Computed values

Calculations on NiCu2Zn (space group P4/mmm) with WC yield a D(E) averaged from about 0.2 eV below to about 0.2 eV above E_F of 0.273 states/eV per atom and an average Fermi velocity of 6.641 10⁵ m/s.